First-principles data

formula & method & remark & result \\
\hline
substitutional Zr on the W site in freestanding 2H-WSe$_2$ monolayer & dielectric-dependent range-separated hybrid r²SCAN & - & most stable charge with Fermi level in mid gap -1 e; highest stable charge 1 e; lowest stable charge -2 e \\
interstitial S inside the layer in free-standing monolayer WS2 (2H) under 4% biaxial tension & r²SCAN+rVV10 & - & most stable charge with Fermi level in mid gap 0.00 e \\
Ta_Mo defect in freestanding single-layer 2H-MoS$_2$ at +2% biaxial strain & HSE & - & most stable charge with Fermi level in mid gap -1 e; highest stable charge 0.00 e; lowest stable charge -1 e \\
substitutional Se on the Te site in freestanding 2H-MoTe$_2$ monolayer & dielectric-dependent range-separated hybrid r²SCAN & - & most stable charge with Fermi level in mid gap 0.00 e; only stable charge 0.00 e \\
substitutional Re on the Mo site in freestanding 2H-MoSe$_2$ monolayer & dielectric-dependent range-separated hybrid r²SCAN & - & most stable charge with Fermi level in mid gap 1 e; highest stable charge 1 e; lowest stable charge -1 e \\
Ti on N's site in free-standing monolayer h-BN & dielectric-dependent range-separated hybrid r²SCAN & - & most stable charge with Fermi level in mid gap 0.00 e; highest stable charge 2 e; lowest stable charge -1 e \\
extra F atom on the S side of free-standing Janus monolayer MoSSe in the 2H phase & rev-vdW-DF2 & - & most stable charge with Fermi level in mid gap 0.00 e \\
Si on S's site in free-standing monolayer 1T-HfS2 & HSE & a further charge may be stable; a charge is only barely stable & most stable charge with Fermi level in mid gap 2 e; highest stable charge 2 e; lowest stable charge -2 e \\